Lu3H2Te3F (space group P-62m) by DD-r2SCANH with spin-orbit coupling -> calculated band gap 2.2 eV
nickel manganese iron fluoride (NiMnFeF$_{6}$) (space group P312, #149) by DFT (PBE) -> energy of formation -1.9 eV/atom